Calculated properties

Crystal  Method  Reaction energy ΔE [kJ mol⁻¹]
oxidative addition of the H3Si–SiH2CH3 bond to SiH2  MP2 (PySCF)  -238.52
oxidative addition of the H3C–SiH3 bond to GaBr  ωB97M-V (Psi4)  10.87